We ran LDA on Ni2GeSi in P21/m and found that its DOS within ~0.2 eV of EF is 0.266 states/eV per atom.
When copper in I4/mmm is calculated with LDA, the DOS within ~0.2 eV of EF is 0.296 states/eV per atom, the average band velocity magnitude at EF is 11.08 10⁵ m/s and the energy relative to the body-centred cubic (bcc) structure is -2.49 meV atom⁻¹.
When KMo2AgC2 in P-6m2 (+1.5% uniaxial strain along [0001]) is calculated with PW91, the DOS within ~0.2 eV of EF is 0.640 states/eV per atom, the strain energy is 1.786 meV atom⁻¹ and the uniaxial normal stress (compression negative) is 2.391 GPa.
When SnGeSi in C2/m is calculated with LDA, the DOS within ~0.2 eV of EF is 0.053 states/eV per atom.
We ran PBE+D3(BJ) on VPtS4 in C2/m and found that its DOS within ~0.2 eV of EF is 0.354 states/eV per atom, its spin polarization near EF is 74.54 % and its highest spin moment of any atom is 1.126 μB.
We ran r²SCAN on rutile vanadium(IV) oxide in P42/mnm and found that its DOS within ~0.2 eV of EF is 0.467 states/eV per atom, its spin polarization near EF is 100 % and its highest spin moment of any atom is 1.134 μB.
When Ru2Ga in P63/mmc is calculated with LDA, the DOS within ~0.2 eV of EF is 1.357 states/eV per atom, the spin polarization near EF is -2.18 % and the highest spin moment of any atom is 0.652 μB.
When C15 MgZn2 in Fd-3m is calculated with GGA-PBE, the DOS within ~0.2 eV of EF is 0.247 states/eV per atom.
We ran r²SCAN on PbSiGe2 in P-4m2 (+2.4% uniaxial strain along [100]) (remark: doubtful) and found that its DOS within ~0.2 eV of EF is 0.058 states/eV per atom.
We ran GGA-PBE on CsCl-type cobalt monosilicide (+3.6% biaxial strain in the (111) plane, other dimensions held) and found that its DOS within ~0.2 eV of EF is 0.792 states/eV per atom, its average band velocity magnitude at EF is 2.561 10⁵ m/s, its spin polarization near EF is -56.59 %, its highest spin moment of any atom is 0.684 μB, its strain energy is 34.54 meV atom⁻¹ and its average in-plane normal stress (+ tensile, − compressive) is 13.37 GPa.
When CuIn2SnO6 in P-6m2 is calculated with GGA-PBEsol, the DOS within ~0.2 eV of EF is 0.199 states/eV per atom, the spin polarization near EF is 50.18 % and the highest spin moment of any atom is 0.536 μB.
When HfTiSi2 in Cmmm is calculated with LAK, the DOS within ~0.2 eV of EF is 0.503 states/eV per atom.
We ran SCAN on PtNi5Al2 in R-3m (at 6 GPa) and found that its DOS within ~0.2 eV of EF is 0.704 states/eV per atom.
When TiAl3N4 in Pm-3m is calculated with SCAN, the DOS within ~0.2 eV of EF is 0.172 states/eV per atom.
When NbMoS4 in P-6m2 (+1.5% biaxial strain in the (0001) plane) is calculated with GFN1-xTB (tight binding), the DOS within ~0.2 eV of EF is 0.769 states/eV per atom, the strain energy is 4.171 meV atom⁻¹ and the average in-plane normal stress (+ tensile, − compressive) is 2.369 GPa.
When a sheet of MoReSe4 is calculated with GGA-PBEsol, the DOS within ~0.2 eV of EF is 0.423 states/eV per atom.